First-principles data

formula	symmetry	case	method	cell volume per atom [Å3/atom]
Mg2SnPbS2Se2	Cm	-2% uniaxial strain along [001]	r²SCAN+rVV10+SOC	22.6